Computed values

HSE06 with spin-orbit coupling where it matters, averaged at 300 K run on bismuthinite (Bi₂S₃) [Pnma], carriers: holes finished: mean hole mass in HSE06 = 1.42 mₑ